Calculated properties

Compound & Space group & Case & Theory & Remark & Result \\
\hline
3C-CSi & - & Li hopping between interstitial positions, q = +1 & CCSD(T) embedded in RPA+ & this method missed its lab check & 3D migration barrier 2.05 eV \\
zinc-blende SZn & No. 216 & S-vacancy-assisted migration of S-site N, q = -1 & HSE06 & The lowest form's or the saddle's largest moves, in the smaller cell and then in HSE06, add up to over 0.8 Å, so HSE06's value is less sure & 3D migration barrier 3.52 eV; highest TS energy among impurity hops 3.52 eV \\
MgCu2-type HfMo$_2$ & - & Mo hopping between interstitial positions, path: the easiest & r2SCAN on a learned potential's paths & - & E$_{mig}$ 0.47 eV \\
corundum Al$_2$O$_3$ & No. 167 & C hopping between interstitial positions, q = -2 & HSE06 & - & 3D migration barrier 2.08 eV \\